According to DFT-r2SCAN, lanthanum yttrium copper arsenide (LaYCu2As4) [#99] has an absorptive part of the interband relative permittivity at 0.5 eV of 32, an absorptive part of the interband relative permittivity at 0.75 eV of 16, an absorptive part of the interband relative permittivity at 1 eV of 11, an absorptive part of the interband relative permittivity at 1.25 eV of 11, an absorptive part of the interband relative permittivity at 1.5 eV of 9.4 and an absorptive part of the interband relative permittivity at 2 eV of 11.
At the DFT-r2SCAN level, thallium iridium fluoride (Tl2IrF6) [#164] shows a calculated direct gap E_g^dir of 0.60 eV.
According to DFT-r2SCAN, HfSnF6 [Fm-3m] has an electric field gradient V_zz at Hf of 0.00 ×10²¹ V/m², an electric field gradient V_zz at Sn of 0.00 ×10²¹ V/m², an electric field gradient V_zz at F of 5.98 ×10²¹ V/m² and a F quadrupolar asymmetry parameter η_Q of 0.00.
According to r²SCAN shifted to the HSE06 gap, Gd3OSF5 [#6] has a RI (long-wavelength limit) of 1.88, an ion-clamped dielectric constant of 3.55, an index of refraction at 589 nm of 1.92, a birefringence in the long-wavelength limit of 0.069, a birefringence at 589 nm of 0.079 and an Abbe number (ν_d) of 39.